{"compound": "PH3(a) → PH2(a) + H(a) on the Mo(110) facet", "method": "harmonic transition-state theory on rev-vdW-DF2", "remark": "this method missed its lab check on barriers; no saddle, as the path falls straight to the products; a reactant or product has no intact minimum; further bonds break past the saddle", "lg(k_rev/s⁻¹) at 300 °C, site-normalised, unit coverages": 3.3}
{"compound": "reaction CCHC* → CHC* + C* on Ru(0001) precovered with 3.9 CN per nm²", "system": "simulation cell of 1.02 nm² in the surface plane", "method": "harmonic transition-state theory on rev-vdW-DF2", "remark": "this method missed its lab check on clean surfaces' barriers", "lg(k_rev/s⁻¹) at 300 °C, site-normalised, unit coverages": 5.3}